ordered GeTe0.5Se0.5 (space group Pmc21), uniaxial ε_[100] = -3.6%, ε_⊥ = 0 / rev-vdW-DF2 / uniaxial stress, positive in tension: -3.269 GPa
Hf3S4Se2 (space group Cm) / PBE+D3(BJ) / formation energy: -1.58 eV/atom
Ba2O6SnZr (space group P4/mmm) / MACE-MPA-0 (machine-learned potential) (remark: without LO-TO splitting) / highest zone-center phonon: 662 cm-1
BaNaP6 (space group Cm), [001], [010] shear strain component = +2.25% / MACE-MPA-0 (machine-learned potential) / energy relative to the unstrained cell: -0.015 meV/atom / shear stress: -0.010 GPa